crystal; symmetry; theory; E_form [eV per atom]
monoclinic F4FeMnO; C2/c, monoclinic; r2SCAN+U; -2.48
monoclinic Cl3CrRb; C2/m, monoclinic; r2SCAN+U+rVV10; -1.75
tetragonal Ag3S4V; P4_2/n, tetragonal; r2SCAN+rVV10; -0.40
Na3Pt4Ge4; I-43m; r²SCAN; -0.54